DFT results

| compound | symmetry | case | method | result |
|---|---|---|---|---|
| SnCs<sub>2</sub>Cl<sub>5</sub>Br | I4mm | - | mBEEF | E<sub>form</sub> -1.73 eV per atom |
| Tl<sub>2</sub>O<sub>2</sub>ClBr | Pmm2 | - | GW (G₀W₀@HSE06) | calculated minimum direct band gap 2.678 eV |
| Sc5YN6 | P4/mmm | - | PET-OMat-S+D3(BJ) (machine-learned potential) | cell volume per atom 11.8 Å^3/atom |
| DyNaSSe | R3m | - | SevenNet-0 (machine-learned potential) | cell volume per atom 24.5 Å^3/atom |
| sodium selenide | P6<sub>3</sub>/mmc | - | HSE12s | calculated minimum direct band gap 2.109 eV |
| HgCd<sub>2</sub>MgTe<sub>4</sub> | P3m1 | - | LDA | E<sub>form</sub> -0.43 eV per atom |
| CrGa<sub>2</sub>TeO<sub>8</sub> | Cmmm | +1.2% equibiaxial strain in (001) | PBEsol | cell volume per atom 10.4 Å^3/atom |
| RuCoAg2Al6 | P3m1 | -1.2% biaxial strain in the (10-10) plane | HSE06 | cell volume per atom 15.5 Å^3/atom |
| CaBaAsH | P6<sub>3</sub>mc | constrained to the BaCaPH lattice | DD-RSH-CAM | calculated minimum direct band gap 2.707 eV |
| Sc<sub>2</sub>ZnSe<sub>4</sub> | R3m | - | r2SCAN+D3(BJ) | E<sub>form</sub> -1.46 eV per atom |
| SnCoF<sub>6</sub> | R-3 | - | vdW-DF-cx | net magnetic moment μ 0.38 μB/atom |
| C<sub>10</sub>H<sub>34</sub>N<sub>4</sub>Li<sub>2</sub>O<sub>22</sub>P<sub>4</sub> | P-1 | - | r2SCAN+D3(BJ) | cell volume per atom 8.4 Å^3/atom |